Calculated properties

Within r²SCAN, Ge3Ir2Te3 (R-3) is found to have a volume per atom of 22.8 Å³ per atom. Within r2SCAN+U+rVV10, the (2-1-13) facet of lithium nickel fluoride (LiNiF6) (R-3, No. 148) is found to have a surface energy γ of 0.36 J m⁻². Na on Ca's site in CaHgO2 (R-3m) was studied in r2SCAN+rVV10, against HSE06's band edges, where its dopant acceptor ionisation energy from the valence-band edge equals 0.75 eV and its deepest defect energy level (above the VBM or below the CBM, whichever is closer) equals 0.75 eV. LaLu5Mg4Ga2HfGe3O24 (C2) was studied in r²SCAN, where its D_calc equals 7.08 g/cm³ and its cohesive energy (E_coh) equals 6.12 eV per atom. Within r2SCAN+rVV10, the (001) facet of rubidium chromium selenide (Rb3CrSe4) (Pnma, No. 62) is found to have a vacuum work function of 3.60 eV. NaSr2Ni4Al2Si2 (P4/mmm, No. 123) was studied in r²SCAN, where its computed bandgap equals 0.00 eV. Within r2SCAN+rVV10, a substitutional selenium impurity at the bromine site in copper aluminum bromide (CuAlBr4) (Pna21, No. 33) is found to have a RT width of the acceptor PL band of 0.34 eV. intermetallic BaSn2Bi (P4/mmm, No. 123) was studied in r2SCAN+rVV10, where its E_form equals -0.45 eV per atom. Sc2GeO5 (Cmcm, No. 63) was studied in r²SCAN (remark: without LO-TO splitting), where its highest phonon wavenumber at q = 0 (without LO–TO splitting) equals 783 cm^-1. Within HSE06+D3, alpha-HgI2 is found to have a magnetic moment of 0.00 μ_B/atom. Within r²SCAN, cesium nickel platinum germanide (Cs2NiPt3Ge4) (P1, No. 1) is found to have a shear modulus of elasticity of 17 GPa and a tensile modulus of 44 GPa. Cu3PSe3S (Cm, No. 8) was studied in HSE, where its computed bandgap equals 1.48 eV. cotunnite-type BaCl2 was studied in HSE, where its computed bandgap equals 6.35 eV. Within r²SCAN, the (010) facet of BiIn2O3F3 (Pca21, No. 29) is found to have a surface energy γ of 0.23 J m⁻². strontium bismuth copper oxide (Sr7BiCu24O32) (Pmm2, No. 25) was studied in a learned potential, on a structure that the potential relaxed and DFT didn't, where its volume after relaxation with a machine-learning interatomic potential instead of DFT equals 13.05 Å³ per atom, its MLFF formation energy E_form of the MLFF-optimised structure without DFT re-optimisation equals -1.251 eV per atom and its MLIP energy above competing phases (MLIP-relaxed structure, no DFT relaxation) equals 59 meV per atom. NiGa16TiSn6O40 (P1) was studied in r2SCANh, where its E_form equals -1.95 eV per atom.